With r2SCAN + SOC, we obtain for Cr1 In1 Se4 Zn1 (space group Imma) a mL(Cr) with spins along the a direction of -0.003 μ_B and an orbital magnetic moment of chromium with spins along the b axis of -0.004 μ_B.
With r2SCAN + SOC, we obtain for Ge3 Mn2 Sc3 (space group P6₃/mcm) a Mn orbital magnetic moment (spin quantization axis along c) of 0.016 μ_B and a mL(Mn) with spins along the a direction of 0.013 μ_B.
With r2SCAN + SOC, we obtain for Br1 Cl5 Mn1 Rb2 (space group I4mm) a mL(Mn) with spins along the a direction of 0.014 μ_B and a mL(Br) with spins along the a direction of 0.019 μ_B.
Calculations on V2CoRh (space group P4/mmm) with r2SCAN + SOC yield a mL(Rh) with spins along the a direction of 0.013 μ_B.